Simulation summary

1. B4As3P (Cm): RPA@r2SCAN energy of mixing ΔE_mix (reference states: BP and BAs, both in space group P63mc) 15.86 meV/atom